Calculated properties

With DFT-r2SCAN, we obtain for a Si vacancy defect near the (111) Si/SiO2 interface (depth 0.7 Å in Si (interface 2), 1 O + 3 Si coordination) (remark: one site in one model; shallow levels aren't counted) a thermodynamically stable charge state with the Fermi level at the Si valence band maximum of 0.00 e and a stable charge state at the Si CBM of -1 e.